First-principles data

Q: What does DFT (r2SCAN) give for Cu2HgIn3 (Pmma)?
A: The bulk modulus B is 70 GPa, the shear modulus μ is 28 GPa and the E is 74 GPa.

Task: estimate the DFT (r2SCAN) result for triclinic cesium molybdenum rhenium oxide (Cs<sub>9</sub>Mo<sub>6</sub>Re<sub>5</sub>O<sub>40</sub>) (P1).
Answer: bulk modulus B 15 GPa, shear modulus μ 6 GPa and E 16 GPa